Calculated properties

r2SCAN run on monoclinic HfO2, silicon substituting for hafnium paired with a missing oxygen atom, 3-coordinate O site, mean O–Hf bond length 2.08 Å, spin-only moments 0 μB (charge +2) and 1 μB (charge +1) (remark: one charge is never the lowest (negative U); such values missed their lab check) finished: Franck–Condon relaxation energy in charge state +2 after a vertical transition from charge state +1 = 1.37 eV, Huang–Rhys factor on the q = +2 potential energy surface, starting from the q = +1 structure = 57, ħΩ (charge +2, +2/+1 configuration coordinate) = 20 meV, Franck–Condon relaxation energy in charge state +1 after a vertical transition from charge state +2 = 1.17 eV, Huang–Rhys factor on the q = +1 potential energy surface, starting from the q = +2 structure = 47, ħΩ (charge +1, +2/+1 configuration coordinate) = 20 meV